Formula  Space group  System  Method  Remark  Electronic DOS in a window of about ±0.4 eV centered on the Fermi energy [states/eV per atom]
Hf2Nb2CN2  Imm2  tantalum replacing niobium (5-fold site), Ta doping level: 10%  r²SCAN  -  0.389
ordered Ta0.5Nb0.5W  F-43m  lead replacing niobium, 1 of 8 replaced  r2SCAN+SOC  doubtful  0.683
Mg3Pt2Au  P4/mmm  neutral Pt vacancy, 54-atom cell  rMS-RPBEl  -  0.260
V3GaN  Cmcm  neutral N vacancy, 30-atom cell  SOGGA  -  0.773